Calculated properties

formula	symmetry	system	method	remark	E_surf [J/m^2]
Mg2AuAg	Fm-3m	(110) surface, 11.5 Å film	HSE	doubtful: it includes the strain energy of another functional's geometry	0.9
GaZnAg2Sc4	R-3m	(11-20) surface, 11.8 Å slab	SOGGA	doubtful: it includes the strain energy of another functional's geometry	1.4
Cu2CdIn2Se5	Cm	(010) surface, 8.3 Å film	HSE	doubtful: it includes the strain energy of another functional's geometry	0.4
Sc5S2	C2/c	(001) surface, 12.4 Å slab	r2SCAN+D3(BJ)	doubtful: it includes the strain energy of another functional's geometry	1.5
Pt2Ir2La2P3	I-4m2	(100) surface, 8.2 Å slab	GGA-PBEsol	-	1.6
SrBa2Sb2	P-3m1	(11-20) surface, 8.6 Å slab	r²SCAN	-	0.5
BaSr2Au6	P6/mmm	(10-10) surface, 7.1 Å film	PET-OMat-S (machine-learned potential)	-	0.6
SnMnTl2Cl6	R-3	(11-20) surface, 11.1 Å slab	HSE	not the ground state	0.1
Ga2Si2O7	P21/c	(010) surface, 14.1 Å slab	SevenNet-l3i5 (machine-learned potential)	-	1.1
MnTiSb	P4/nmm	(100) surface, 8.1 Å slab	r²SCAN	doubtful: it includes the strain energy of another functional's geometry	1.2
BiHgBaNa	F-43m	(110) surface, 5.7 Å slab	PET-MAD-S 1.6+D3(BJ) (machine-learned potential)	-	0.4
Zn6Ag3Au2	C2/m	(100) surface, 12.5 Å slab	r²SCAN	-	0.8
Pt3O4	Pm-3n	(111) surface, 6.4 Å slab	r²SCAN	-	1.7
ZnAgPO4	I-4	(100) surface, 12.8 Å slab	HSEsol	doubtful: it includes the strain energy of another functional's geometry	0.6
Sc4ZrRh	C2/m	(110) surface, 6.3 Å film	GGA-PBEsol	-	1.6
CrB	Cmcm	(100) surface, 5.8 Å slab	PET-OMat-S (machine-learned potential)	-	3.9
Ga4Ca	C2/m	(010) surface, 6.1 Å slab	GGA-PBEsol	-	0.9
Al5Co4V	P4/mmm	(110) surface, 4.0 Å slab	r²SCAN	-	2.4
Pd4Au3	Immm	(010) surface, 7.9 Å film	HISS	doubtful: it includes the strain energy of another functional's geometry	1.3
scheelite-type ZrGeO4	-	(101) surface, 4.4 Å slab	GGA-PBEsol	-	1.2
MgVRu2	P4/mmm	(110) surface, 4.2 Å film	HISS	doubtful: it includes the strain energy of another functional's geometry	2.6
GaPd2Ti2Sb	I-42d	(110) surface, 6.4 Å slab	SevenNet-0 (machine-learned potential)	-	1.0
Mg5In2Ga	I4/mmm	(100) surface, 6.7 Å film	PET-OMAD-S (machine-learned potential)	-	0.6
ZrTiTe3	P21/m	(010) surface, 7.6 Å film	DFT-LDA	doubtful: it includes the strain energy of another functional's geometry	0.9